Calculated properties

Within WC, a neutral Ti vacancy in TiNbSi4 in C2/m (36-atom cell, from the pure elements) (remark: doubtful: it includes the strain energy of another functional's geometry) is found to have a defect formation enthalpy ΔHf of 2.19 eV.
Within DFT (PBEsol), Zr2CrZn in P4/mmm is found to have an atomic volume of 17.1 A^3/atom.
Within rVV10, FMnSe in P3m1, #156 is found to have a magnetic moment per atom of 1.33 μB/atom.
A neutral Ca vacancy in CaMg2Pt in Pnma (32-atom cell) was studied in hybrid DFT (HSE06), where its electronic DOS in a window of about ±0.4 eV centered on the Fermi energy equals 0.413 states/eV per atom.